compound; symmetry; theory; remark; result; experimental value
TiTaSi2; Immm; PET-MAD-S 1.6 (machine-learned potential); -; bulk elastic modulus 150 GPa; -
rock-salt ScN; Fm-3m; PW91; doubtful: it includes the strain energy of another functional's geometry; ΔEf -2.0 eV per atom; formation enthalpy -75 kcal/mol, or -1.63 eV/atom (298 K)